Relaxed structures from a DFT study of Ge on Si's site at the Si core of the basal 90° Shockley partial in SiC (P63mc)

They can include metastable forms and reference structures, such as a clean host or a free molecule. Learned potentials proposed many of the starting structures, and made any amorphous part.

The defect in the dipole's cell (C448GeSi447, charge +2), relaxed in r2SCAN:
896
Lattice="19.5527 -20.1928 -1.5565 17.7566 20.1928 1.5522 0 0 12.3107" pbc="T T T"
Si 8.973 -2.385 -0.184
C 8.889 -5.502 -0.063
C 17.575 -17.964 -0.02
Si 19.373 -17.341 -0.013
C 19.454 -15.449 -0.013
Si 15.946 -14.787 -0.016
Si 21.245 -14.825 -0.013
C 15.971 -12.901 -0.014
C 21.283 -12.923 -0.013
Si 14.21 -12.266 -0.014
Si 19.514 -12.288 -0.013
Si 24.853 -12.316 -0.019
C 14.205 -10.397 -0.014
C 19.52 -10.396 -0.011
C 24.865 -10.403 -0.013
Si 12.43 -9.783 -0.016
Si 17.743 -9.764 -0.011
Si 23.083 -9.763 -0.011
Si 28.433 -9.769 -0.015
C 12.412 -7.912 -0.019
C 17.72 -7.872 -0.009
C 23.073 -7.851 -0.006
C 28.44 -7.835 -0.008
Si 8.882 -7.349 -0.036
Si 14.171 -7.278 -0.012
Si 19.489 -7.244 -0.007
Si 24.854 -7.215 -0.005
Si 30.232 -7.211 -0.015
C 14.13 -5.403 -0.007
C 19.437 -5.352 -0.002
C 24.825 -5.3 0.002
C 30.253 -5.283 -0.018
Si 10.643 -4.884 -0.018
Si 5.407 -4.811 -0.022
Si 15.873 -4.747 -0.003
Si 21.199 -4.714 -0.002
Si 26.614 -4.656 0.028
Si 32.077 -4.69 -0.013
C 10.653 -3.054 -0.007
C 5.489 -2.925 -0.019
C 15.775 -2.856 0.006
C 21.09 -2.814 0
C 32.146 -2.776 -0.019
Si 13.988 -2.253 0.007
Si 3.788 -2.238 0.009
Si 19.265 -2.203 0.003
Si 24.672 -2.163 0.03
Si 30.36 -2.115 -0.032
C 13.787 -0.365 0.031
C 19.066 -0.315 0.007
C 24.368 -0.26 0.016
C 36.003 -0.303 -0.01
C 26.558 -2.725 0.079
C 4.052 -0.346 0.069
Si 5.932 0.243 0.122
Si 11.991 0.23 0.073
Si 27.449 0.567 0.132
Si 9.406 0.205 1.203
C 8.071 -3.027 1.363
C 8.969 2.095 1.413
C 20.229 -17.98 1.529
C 22.119 -15.467 1.528
C 16.804 -15.431 1.522
Si 23.921 -14.854 1.521
Si 18.587 -14.807 1.524
C 13.327 -12.877 1.524
C 18.623 -12.912 1.525
C 23.953 -12.942 1.522
Si 16.859 -12.277 1.525
Si 22.179 -12.299 1.525
C 11.549 -10.406 1.523
C 16.86 -10.396 1.526
C 22.19 -10.398 1.528
C 27.539 -10.412 1.523
Si 9.773 -9.801 1.521
Si 15.086 -9.771 1.526
Si 20.408 -9.765 1.529
Si 25.76 -9.764 1.527
C 9.765 -7.94 1.51
C 15.063 -7.89 1.526
C 20.39 -7.864 1.532
C 25.76 -7.839 1.533
Si 11.529 -7.32 1.525
Si 16.824 -7.255 1.53
Si 22.164 -7.235 1.533
Si 27.547 -7.203 1.537
C 6.255 -5.455 1.515
C 11.508 -5.461 1.53
C 16.773 -5.37 1.535
C 22.117 -5.336 1.538
C 27.55 -5.277 1.549
Si 8.028 -4.874 1.457
Si 13.241 -4.784 1.531
Si 18.525 -4.728 1.537
Si 23.888 -4.696 1.541
Si 29.37 -4.657 1.533
C 2.885 -2.871 1.54
C 13.168 -2.894 1.545
C 18.415 -2.833 1.542
C 23.779 -2.791 1.546
C 29.416 -2.734 1.531
Si 6.371 -2.357 1.526
Si 11.395 -2.309 1.528
Si 16.609 -2.217 1.547
Si 21.936 -2.19 1.544
Si 33.11 -2.174 1.522
C 1.341 -0.317 1.547
C 21.708 -0.297 1.545
C 33.347 -0.278 1.494
Si 19.889 0.329 1.548
Si 35.162 0.339 1.52
Si 29.933 0.453 1.504
C 3.352 2.193 1.549
C 19.734 2.22 1.549
C 30.075 2.315 1.542
Si 5.183 2.795 1.543
Si 10.754 2.757 1.517
Si 31.872 2.912 1.535
C 5.249 4.696 1.535
C 10.689 4.659 1.532
C 16.071 4.712 1.546
C 21.401 4.75 1.548
C 31.921 4.789 1.536
Si 7.057 5.304 1.509
Si 12.47 5.315 1.541
Si 17.838 5.357 1.546
Si 28.432 5.468 1.542
C 7.078 7.227 1.527
C 12.445 7.226 1.542
C 17.8 7.251 1.545
C 23.122 7.279 1.545
C 28.426 7.325 1.538
Si 10.655 7.85 1.539
Si 16.013 7.87 1.544
Si 21.342 7.89 1.545
Si 26.653 7.925 1.544
C 10.658 9.771 1.542
C 16.007 9.765 1.544
C 21.33 9.764 1.542
C 26.645 9.78 1.536
Si 14.229 10.401 1.544
Si 19.558 10.397 1.544
Si 24.867 10.388 1.539
C 14.25 12.31 1.546
C 19.571 12.287 1.544
C 24.866 12.252 1.534
Si 16.04 12.929 1.546
Si 21.347 12.9 1.541
C 16.092 14.825 1.548
C 21.388 14.781 1.542
Si 17.89 15.45 1.548
Si 16.253 17.994 1.549
Si 27.599 -2.133 1.589
C 11.156 -0.42 1.595
C 16.397 -0.331 1.564
Si 3.152 0.302 1.565
Si 14.57 0.286 1.587
Si 24.902 0.531 1.554
C 14.386 2.178 1.553
C 24.954 2.337 1.561
Si 16.154 2.823 1.55
Si 21.468 2.874 1.55
Si 26.698 2.979 1.603
C 26.672 4.826 1.558
Si 23.147 5.406 1.551
C 17.999 17.347 1.553
C 27.918 -0.222 1.685
C 6.744 -0.522 1.758
C 8.277 -0.526 2.471
Si 8.807 -2.356 2.906
Si 8.882 -7.336 3.044
C 8.878 -5.478 3.02
Si 10.617 -4.828 3.05
C 30.764 -0.244 2.986
Si 32.548 0.37 3.034
Si 7.943 2.718 2.972
C 7.955 4.64 3.026
C 17.57 -17.964 3.058
Si 19.368 -17.34 3.064
C 19.451 -15.448 3.064
Si 15.953 -14.778 3.063
Si 21.243 -14.824 3.064
C 15.977 -12.895 3.064
C 21.282 -12.922 3.064
Si 14.212 -12.269 3.065
Si 19.512 -12.288 3.065
Si 24.855 -12.318 3.059
C 14.207 -10.4 3.065
C 19.52 -10.397 3.067
C 24.866 -10.404 3.065
Si 12.433 -9.788 3.062
Si 17.742 -9.766 3.067
Si 23.083 -9.764 3.068
Si 28.433 -9.768 3.065
C 12.418 -7.923 3.058
C 17.719 -7.873 3.069
C 23.074 -7.851 3.072
C 28.441 -7.836 3.075
Si 14.173 -7.279 3.063
Si 19.487 -7.245 3.072
Si 24.855 -7.214 3.073
Si 30.232 -7.211 3.074
C 14.133 -5.404 3.066
C 19.434 -5.353 3.076
C 24.826 -5.298 3.077
C 30.254 -5.284 3.08
Si 5.408 -4.817 3.064
Si 15.873 -4.745 3.074
Si 21.196 -4.716 3.078
Si 32.082 -4.698 3.071
Si 26.614 -4.644 3.08
C 5.494 -2.94 3.072
C 10.575 -2.934 3.058
C 15.772 -2.852 3.083
C 21.082 -2.818 3.081
C 32.163 -2.795 3.071
C 26.555 -2.702 3.082
Si 3.783 -2.248 3.079
Si 13.979 -2.246 3.089
Si 19.26 -2.202 3.083
Si 24.668 -2.163 3.07
Si 30.391 -2.121 3.063
C 3.97 -0.35 3.108
C 13.703 -0.365 3.144
C 19.053 -0.316 3.082
C 24.374 -0.27 3.071
C 35.995 -0.302 3.068
Si 5.766 0.24 3.145
Si 0.504 0.321 3.089
Si 17.246 0.312 3.092
Si 22.5 0.363 3.088
C 6.068 2.13 3.067
C 11.665 2.12 3.088
C 17.075 2.204 3.087
C 22.363 2.246 3.09
C 32.701 2.259 3.066
C 27.537 2.384 3.146
Si 2.489 2.83 3.09
Si 13.454 2.783 3.093
Si 18.824 2.846 3.086
Si 24.078 2.93 3.128
Si 34.488 2.875 3.07
Si 29.285 3.019 3.094
C 13.379 4.681 3.083
C 18.745 4.73 3.084
C 24.04 4.79 3.094
C 29.302 4.859 3.076
Si 9.76 5.277 3.066
Si 15.157 5.336 3.085
Si 20.499 5.378 3.086
Si 25.789 5.445 3.099
Si 31.076 5.448 3.077
C 9.759 7.206 3.076
C 15.124 7.239 3.084
C 20.465 7.262 3.083
C 25.774 7.307 3.083
Si 7.978 7.857 3.07
Si 13.333 7.859 3.083
Si 18.682 7.88 3.083
Si 23.996 7.907 3.083
Si 29.313 7.927 3.079
C 13.332 9.767 3.083
C 18.673 9.765 3.082
C 23.985 9.769 3.078
Si 11.553 10.415 3.082
Si 16.898 10.4 3.083
Si 22.211 10.392 3.081
C 11.566 12.344 3.085
C 16.918 12.298 3.084
C 22.217 12.27 3.079
Si 13.365 12.95 3.083
Si 18.699 12.918 3.083
Si 23.99 12.871 3.073
C 18.751 14.808 3.085
C 13.406 14.855 3.083
Si 20.538 15.428 3.083
Si 15.22 15.467 3.085
C 15.318 17.368 3.085
Si 18.909 17.979 3.092
Si 11.821 0.221 3.19
Si 27.848 0.582 3.463
Si 8.339 0.213 4.294
C 8.057 -3.005 4.496
Si 29.959 0.541 4.471
C 8.797 2.081 4.503
C 20.228 -17.979 4.602
Si 22.038 -17.36 4.608
C 22.118 -15.465 4.602
C 16.805 -15.433 4.601
Si 23.92 -14.852 4.596
Si 18.587 -14.808 4.604
C 13.324 -12.884 4.603
C 18.623 -12.913 4.604
C 23.953 -12.941 4.597
Si 16.859 -12.278 4.604
Si 22.179 -12.299 4.602
C 11.551 -10.405 4.6
C 16.86 -10.396 4.606
C 22.19 -10.397 4.606
C 27.538 -10.414 4.6
Si 9.774 -9.802 4.595
Si 15.086 -9.769 4.603
Si 20.409 -9.764 4.606
Si 25.76 -9.763 4.605
C 9.765 -7.942 4.582
C 15.062 -7.887 4.604
C 20.391 -7.862 4.61
C 25.759 -7.836 4.611
Si 11.528 -7.317 4.588
Si 16.823 -7.254 4.608
Si 22.166 -7.232 4.611
Si 27.542 -7.192 4.614
C 6.256 -5.461 4.596
C 11.507 -5.455 4.583
C 16.772 -5.369 4.613
C 22.122 -5.331 4.616
C 27.531 -5.252 4.626
Si 8.02 -4.865 4.556
Si 13.247 -4.795 4.605
Si 18.524 -4.728 4.616
Si 23.897 -4.687 4.619
Si 29.334 -4.616 4.609
C 2.887 -2.865 4.619
C 13.183 -2.916 4.617
C 18.414 -2.833 4.622
C 23.802 -2.78 4.619
C 29.326 -2.63 4.602
Si 11.415 -2.362 4.628
Si 6.375 -2.298 4.608
Si 16.61 -2.217 4.623
Si 21.942 -2.186 4.619
Si 33.121 -2.177 4.601
C 1.355 -0.318 4.637
C 16.41 -0.33 4.631
C 21.684 -0.301 4.61
C 33.343 -0.281 4.585
Si 14.596 0.288 4.645
Si 19.879 0.329 4.619
Si 35.155 0.339 4.604
Si 25.101 0.387 4.647
C 3.366 2.187 4.632
C 14.401 2.181 4.627
C 19.724 2.219 4.624
C 24.963 2.281 4.644
C 30.139 2.387 4.611
Si 10.684 2.684 4.601
Si 5.203 2.78 4.627
Si 16.162 2.826 4.626
Si 21.459 2.871 4.63
Si 31.895 2.942 4.611
C 10.656 4.619 4.612
C 5.256 4.686 4.615
C 16.075 4.714 4.623
C 21.397 4.75 4.623
C 26.665 4.838 4.641
C 31.94 4.81 4.612
Si 7.064 5.291 4.588
Si 12.453 5.295 4.619
Si 17.84 5.358 4.624
Si 23.141 5.418 4.628
Si 28.429 5.46 4.627
C 7.08 7.219 4.605
C 12.437 7.215 4.619
C 17.802 7.252 4.622
C 23.119 7.287 4.62
C 28.427 7.321 4.619
Si 10.653 7.851 4.615
Si 16.014 7.871 4.622
Si 21.34 7.893 4.622
Si 26.653 7.922 4.621
C 10.658 9.771 4.619
C 16.007 9.766 4.621
C 21.328 9.767 4.62
C 26.644 9.777 4.612
Si 14.23 10.404 4.621
Si 19.556 10.398 4.621
Si 24.868 10.389 4.616
C 14.25 12.313 4.621
C 19.57 12.287 4.622
C 24.867 12.256 4.611
Si 16.04 12.93 4.622
Si 21.346 12.899 4.619
C 16.092 14.826 4.623
C 21.387 14.779 4.62
Si 17.89 15.451 4.624
C 17.998 17.35 4.629
Si 16.25 17.994 4.625
Si 27.377 -2.079 4.671
C 6.593 -0.403 4.688
Si 3.179 0.297 4.665
Si 26.669 2.987 4.674
C 11.027 -0.533 4.838
C 26.87 -0.238 4.785
C 9.484 -0.553 5.514
Si 8.974 -2.385 5.971
C 17.578 -17.964 6.135
Si 19.373 -17.341 6.142
C 19.455 -15.449 6.142
Si 15.945 -14.79 6.139
Si 21.245 -14.825 6.142
C 15.971 -12.902 6.141
C 21.283 -12.922 6.142
Si 14.21 -12.266 6.139
Si 19.514 -12.288 6.142
Si 24.853 -12.315 6.136
C 14.205 -10.396 6.14
C 19.52 -10.396 6.144
C 24.865 -10.402 6.143
Si 12.431 -9.782 6.139
Si 17.743 -9.764 6.144
Si 23.083 -9.762 6.145
Si 28.433 -9.769 6.14
C 12.412 -7.912 6.136
C 17.72 -7.872 6.146
C 23.074 -7.849 6.15
C 28.441 -7.837 6.147
Si 8.882 -7.349 6.119
Si 14.171 -7.278 6.143
Si 19.488 -7.243 6.149
Si 30.234 -7.214 6.137
C 8.889 -5.502 6.092
C 14.13 -5.402 6.149
C 30.258 -5.293 6.131
Si 10.643 -4.884 6.137
Si 5.407 -4.811 6.133
Si 32.081 -4.695 6.141
C 10.653 -3.054 6.148
C 5.488 -2.925 6.136
C 32.159 -2.786 6.132
Si 30.378 -2.118 6.119
C 24.228 -0.268 6.136
C 36 -0.303 6.14
C 30.653 -0.222 6.054
Si 32.504 0.374 6.11
C 11.692 2.122 6.144
C 32.699 2.258 6.145
Si 7.954 2.721 6.091
C 7.959 4.644 6.126
Si 9.76 5.28 6.146
Si 7.978 7.857 6.147
Si 24.856 -7.21 6.151
C 19.435 -5.352 6.154
C 24.827 -5.294 6.16
Si 15.874 -4.747 6.153
Si 21.198 -4.713 6.156
Si 26.614 -4.635 6.185
C 15.776 -2.855 6.163
C 21.085 -2.814 6.159
C 26.559 -2.695 6.24
Si 13.989 -2.252 6.163
Si 3.788 -2.238 6.165
Si 19.263 -2.2 6.161
Si 24.64 -2.129 6.183
C 13.789 -0.365 6.188
C 4.052 -0.346 6.224
C 19.057 -0.314 6.168
Si 11.992 0.23 6.229
Si 0.496 0.323 6.162
Si 17.239 0.312 6.176
Si 22.484 0.35 6.154
C 6.099 2.139 6.183
C 17.072 2.204 6.168
C 22.349 2.244 6.161
C 27.517 2.359 6.213
Si 13.467 2.795 6.157
Si 18.824 2.843 6.167
Si 24.062 2.94 6.164
Si 34.486 2.871 6.151
Si 29.272 2.957 6.166
C 13.385 4.688 6.158
C 18.745 4.729 6.164
C 24.031 4.803 6.158
C 29.296 4.825 6.161
Si 15.161 5.339 6.16
Si 20.5 5.376 6.165
Si 31.068 5.434 6.154
Si 25.781 5.457 6.172
C 9.76 7.209 6.153
C 15.126 7.24 6.16
C 20.466 7.262 6.161
C 25.77 7.316 6.161
Si 13.335 7.858 6.157
Si 18.683 7.88 6.162
Si 23.994 7.909 6.16
Si 29.314 7.931 6.155
C 13.334 9.765 6.158
C 18.673 9.765 6.16
C 23.983 9.772 6.155
Si 11.555 10.411 6.158
Si 16.898 10.399 6.16
Si 22.21 10.393 6.158
C 11.573 12.332 6.161
C 16.917 12.298 6.161
C 22.216 12.271 6.157
Si 13.368 12.946 6.162
Si 18.699 12.919 6.161
Si 23.99 12.869 6.152
C 13.413 14.849 6.163
C 18.751 14.81 6.162
Si 20.538 15.431 6.162
Si 15.223 15.465 6.163
C 15.326 17.366 6.163
Si 18.911 17.98 6.172
Si 5.932 0.243 6.277
Si 27.167 0.546 6.501
Si 9.406 0.205 7.358
C 8.071 -3.027 7.518
Si 8.028 -4.874 7.612
C 33.353 -0.281 7.645
Si 29.946 0.395 7.643
Si 25.087 0.537 7.574
C 8.969 2.095 7.569
C 20.229 -17.98 7.685
C 22.119 -15.467 7.683
C 16.807 -15.43 7.677
Si 23.921 -14.854 7.677
Si 18.588 -14.806 7.679
C 13.329 -12.873 7.679
C 18.624 -12.911 7.681
C 23.953 -12.942 7.677
Si 16.86 -12.277 7.679
Si 22.179 -12.299 7.681
C 11.55 -10.403 7.679
C 16.86 -10.395 7.681
C 22.19 -10.397 7.684
C 27.54 -10.413 7.678
Si 9.773 -9.8 7.676
Si 15.086 -9.77 7.68
Si 20.408 -9.764 7.684
Si 25.76 -9.763 7.682
C 9.764 -7.939 7.665
C 15.063 -7.889 7.681
C 20.39 -7.863 7.687
C 25.761 -7.837 7.688
Si 11.529 -7.32 7.68
Si 16.824 -7.255 7.686
Si 22.165 -7.232 7.689
Si 27.548 -7.2 7.69
C 6.255 -5.455 7.67
C 11.509 -5.461 7.685
C 16.773 -5.369 7.691
C 22.118 -5.333 7.694
C 27.556 -5.275 7.699
Si 13.241 -4.784 7.687
Si 18.526 -4.727 7.694
Si 23.889 -4.686 7.697
Si 29.386 -4.67 7.685
C 2.885 -2.87 7.695
C 13.168 -2.894 7.7
C 18.416 -2.832 7.701
C 23.776 -2.787 7.705
C 29.457 -2.771 7.682
Si 6.371 -2.357 7.681
Si 11.395 -2.309 7.683
Si 16.61 -2.216 7.705
Si 21.938 -2.181 7.702
Si 33.116 -2.177 7.676
Si 27.666 -2.119 7.737
C 1.338 -0.317 7.702
C 16.4 -0.33 7.725
C 21.697 -0.295 7.707
Si 3.15 0.302 7.72
Si 14.572 0.286 7.745
Si 19.894 0.329 7.71
Si 35.162 0.338 7.673
C 3.351 2.193 7.704
C 14.387 2.178 7.71
C 19.73 2.22 7.706
C 30.087 2.289 7.698
C 24.917 2.387 7.708
Si 5.182 2.795 7.699
Si 10.754 2.757 7.672
Si 16.156 2.822 7.707
Si 21.467 2.869 7.703
Si 31.866 2.901 7.687
Si 26.66 3.016 7.732
C 5.248 4.696 7.69
C 10.69 4.659 7.688
C 16.071 4.712 7.702
C 21.4 4.749 7.704
C 31.923 4.784 7.691
C 26.666 4.862 7.715
Si 7.057 5.304 7.664
Si 12.47 5.315 7.697
Si 17.839 5.357 7.702
Si 23.146 5.411 7.706
Si 28.43 5.474 7.692
C 7.077 7.227 7.683
C 12.445 7.226 7.697
C 17.801 7.25 7.701
C 23.121 7.284 7.701
C 28.428 7.331 7.692
Si 10.655 7.85 7.694
Si 16.013 7.87 7.7
Si 21.341 7.891 7.7
Si 26.652 7.927 7.697
C 10.658 9.771 7.697
C 16.007 9.765 7.699
C 21.329 9.766 7.698
C 26.644 9.782 7.691
Si 14.229 10.401 7.699
Si 19.557 10.398 7.699
Si 24.866 10.388 7.694
C 14.25 12.309 7.7
C 19.571 12.287 7.699
C 24.865 12.253 7.689
Si 16.039 12.929 7.7
Si 21.346 12.901 7.697
C 16.092 14.825 7.702
C 21.387 14.781 7.697
Si 17.89 15.45 7.703
C 17.999 17.347 7.707
Si 16.252 17.994 7.702
C 11.157 -0.42 7.75
C 28.191 -0.272 7.793
C 6.744 -0.522 7.913
C 8.276 -0.526 8.627
Si 8.807 -2.356 9.061
Si 7.943 2.718 9.127
C 17.572 -17.963 9.215
Si 19.369 -17.34 9.221
C 19.452 -15.448 9.219
Si 15.958 -14.773 9.216
Si 21.243 -14.823 9.22
C 15.979 -12.892 9.219
C 21.282 -12.922 9.219
Si 14.213 -12.266 9.219
Si 19.513 -12.287 9.22
Si 24.855 -12.317 9.214
C 14.208 -10.398 9.22
C 19.52 -10.396 9.223
C 24.866 -10.403 9.22
Si 12.433 -9.787 9.217
Si 17.742 -9.765 9.222
Si 23.084 -9.763 9.223
Si 28.433 -9.769 9.22
C 12.418 -7.922 9.214
C 17.72 -7.873 9.225
C 23.075 -7.849 9.227
C 28.441 -7.837 9.229
Si 8.882 -7.335 9.2
Si 14.173 -7.279 9.219
Si 19.488 -7.244 9.227
Si 24.857 -7.211 9.227
Si 30.234 -7.215 9.231
C 8.878 -5.477 9.175
C 14.133 -5.404 9.222
C 19.436 -5.352 9.232
C 24.831 -5.294 9.23
C 30.26 -5.294 9.238
Si 5.408 -4.816 9.219
Si 10.617 -4.828 9.205
Si 15.873 -4.745 9.23
Si 21.198 -4.713 9.234
Si 32.087 -4.702 9.227
Si 26.62 -4.64 9.225
C 5.494 -2.94 9.227
C 10.575 -2.934 9.213
C 15.772 -2.852 9.239
C 21.087 -2.816 9.242
C 32.176 -2.802 9.23
C 26.575 -2.697 9.22
Si 3.783 -2.248 9.234
Si 13.979 -2.246 9.245
Si 19.266 -2.202 9.242
Si 24.687 -2.131 9.208
Si 30.41 -2.123 9.216
C 19.066 -0.316 9.248
C 35.993 -0.301 9.225
C 24.422 -0.24 9.176
C 30.811 -0.248 9.156
Si 0.503 0.322 9.245
Si 22.565 0.362 9.215
Si 32.567 0.365 9.195
C 6.068 2.13 9.222
C 11.665 2.12 9.244
C 17.078 2.204 9.245
C 22.363 2.246 9.245
C 32.712 2.258 9.221
Si 2.489 2.83 9.246
Si 13.454 2.783 9.248
Si 18.828 2.845 9.242
Si 24.071 2.939 9.25
Si 34.492 2.875 9.224
Si 29.292 3.028 9.223
C 7.955 4.641 9.182
C 13.38 4.681 9.238
C 18.746 4.73 9.242
C 29.309 4.869 9.227
Si 9.76 5.277 9.221
Si 15.158 5.336 9.241
Si 20.501 5.377 9.241
Si 25.783 5.461 9.25
Si 31.08 5.453 9.227
C 9.759 7.207 9.231
C 15.124 7.239 9.239
C 20.466 7.262 9.24
C 25.771 7.319 9.241
Si 7.978 7.857 9.225
Si 13.334 7.859 9.238
Si 18.683 7.88 9.239
Si 23.994 7.91 9.24
Si 29.315 7.932 9.231
C 13.333 9.767 9.239
C 18.673 9.765 9.238
C 23.983 9.772 9.234
Si 11.554 10.414 9.237
Si 16.898 10.4 9.238
Si 22.21 10.394 9.236
C 11.567 12.341 9.24
C 16.917 12.298 9.239
C 22.216 12.272 9.235
Si 13.366 12.948 9.238
Si 18.699 12.919 9.239
Si 23.989 12.872 9.228
C 18.751 14.808 9.24
C 13.408 14.851 9.238
Si 20.537 15.428 9.239
Si 15.221 15.465 9.24
C 15.323 17.366 9.24
Si 18.908 17.979 9.247
C 13.702 -0.365 9.3
C 3.97 -0.35 9.263
Si 5.765 0.24 9.3
Si 11.821 0.221 9.345
Si 17.253 0.313 9.254
C 27.533 2.442 9.275
C 24.036 4.803 9.255
Ge 27.89 0.559 9.542
Si 8.339 0.213 10.449
Si 30.013 0.562 10.619
C 9.765 -7.941 10.738
Si 11.528 -7.317 10.744
C 11.507 -5.455 10.738
Si 8.02 -4.865 10.711
C 8.056 -3.005 10.651
C 8.797 2.081 10.658
Si 7.064 5.291 10.743
C 20.228 -17.978 10.759
Si 22.039 -17.36 10.764
C 22.118 -15.465 10.757
C 16.805 -15.431 10.757
Si 23.92 -14.852 10.752
Si 18.588 -14.807 10.759
C 13.325 -12.88 10.758
C 18.623 -12.912 10.76
C 23.953 -12.941 10.753
Si 16.86 -12.276 10.76
Si 22.179 -12.299 10.757
C 11.55 -10.405 10.757
C 16.86 -10.395 10.761
C 22.19 -10.397 10.761
C 27.539 -10.414 10.756
Si 9.774 -9.801 10.752
Si 15.086 -9.769 10.759
Si 20.409 -9.763 10.762
Si 25.76 -9.763 10.759
C 15.062 -7.887 10.76
C 20.393 -7.861 10.765
C 25.759 -7.837 10.766
Si 16.823 -7.255 10.763
Si 22.169 -7.23 10.766
Si 27.543 -7.195 10.767
C 6.256 -5.461 10.752
C 16.772 -5.37 10.768
C 22.127 -5.327 10.771
C 27.533 -5.255 10.777
Si 13.247 -4.795 10.761
Si 18.525 -4.728 10.771
Si 23.903 -4.682 10.769
Si 29.338 -4.622 10.761
C 2.887 -2.865 10.775
C 13.182 -2.916 10.772
C 18.414 -2.835 10.777
C 23.822 -2.765 10.772
C 29.328 -2.634 10.755
Si 11.414 -2.362 10.783
Si 6.375 -2.298 10.764
Si 16.61 -2.218 10.779
Si 21.96 -2.186 10.774
Si 33.122 -2.176 10.76
Si 27.386 -2.124 10.816
C 6.593 -0.403 10.842
C 1.355 -0.317 10.793
C 16.411 -0.331 10.787
C 21.748 -0.296 10.768
C 33.348 -0.279 10.756
Si 3.179 0.297 10.82
Si 14.596 0.288 10.801
Si 19.906 0.331 10.779
Si 35.159 0.34 10.767
Si 25.132 0.402 10.756
C 3.366 2.188 10.788
C 14.402 2.181 10.782
C 19.733 2.219 10.783
C 24.974 2.287 10.783
C 30.15 2.405 10.756
Si 10.684 2.684 10.756
Si 5.203 2.78 10.782
Si 16.163 2.826 10.782
Si 21.468 2.87 10.777
Si 26.669 3.012 10.789
Si 31.907 2.952 10.757
C 10.656 4.619 10.767
C 5.256 4.686 10.77
C 16.075 4.714 10.779
C 21.401 4.749 10.782
C 31.945 4.818 10.766
C 26.666 4.852 10.795
Si 12.453 5.295 10.774
Si 17.841 5.358 10.779
Si 23.144 5.418 10.783
Si 28.432 5.469 10.771
C 7.08 7.219 10.76
C 12.437 7.215 10.775
C 17.802 7.251 10.778
C 23.119 7.287 10.781
C 28.428 7.327 10.772
Si 10.653 7.851 10.771
Si 16.014 7.871 10.777
Si 21.34 7.893 10.778
Si 26.653 7.925 10.777
C 10.658 9.771 10.775
C 16.007 9.766 10.777
C 21.329 9.767 10.775
C 26.644 9.779 10.769
Si 14.23 10.403 10.777
Si 19.556 10.398 10.777
Si 24.868 10.39 10.771
C 14.249 12.312 10.778
C 19.57 12.287 10.777
C 24.866 12.257 10.766
Si 16.04 12.93 10.778
Si 21.345 12.9 10.775
C 16.092 14.826 10.779
C 21.387 14.779 10.776
Si 17.89 15.451 10.78
C 17.998 17.35 10.786
Si 16.25 17.994 10.781
C 26.865 -0.291 10.938
C 11.026 -0.533 10.993
C 9.483 -0.553 11.669
C 30.613 -0.21 12.235
Si 7.954 2.721 12.246
Si 0.498 0.323 12.319
Si 17.242 0.312 12.328
Si 22.508 0.37 12.322
Si 32.509 0.383 12.276
C 6.099 2.139 12.338
C 11.692 2.122 12.299
C 17.075 2.204 12.324
C 22.368 2.249 12.323
C 32.695 2.264 12.302
C 27.533 2.363 12.336
Si 13.466 2.795 12.312
Si 18.827 2.844 12.321
Si 24.083 2.934 12.3
Si 34.488 2.875 12.307
Si 29.304 2.991 12.303
C 7.959 4.644 12.281
C 13.384 4.688 12.313
C 18.745 4.728 12.319
C 24.042 4.792 12.321
C 29.298 4.839 12.311
Si 9.76 5.28 12.301
Si 15.16 5.339 12.315
Si 20.5 5.376 12.319
Si 31.076 5.443 12.306
Si 25.788 5.453 12.329
C 9.76 7.209 12.308
C 15.125 7.24 12.315
C 20.466 7.261 12.317
C 25.772 7.312 12.32
Si 7.978 7.857 12.303
Si 13.334 7.858 12.312
Si 18.682 7.88 12.317
Si 23.995 7.909 12.318
Si 29.313 7.931 12.31
C 13.334 9.765 12.314
C 18.673 9.765 12.316
C 23.984 9.771 12.312
Si 11.555 10.411 12.315
Si 16.898 10.4 12.316
Si 22.211 10.393 12.314
C 11.572 12.332 12.32
C 16.917 12.298 12.317
C 22.217 12.27 12.312
Si 13.368 12.946 12.319
Si 18.699 12.919 12.316
Si 23.99 12.869 12.307
C 18.751 14.809 12.318
C 13.412 14.85 12.322
Si 20.538 15.431 12.317
Si 15.223 15.465 12.32
C 15.326 17.366 12.322
Si 18.911 17.98 12.328
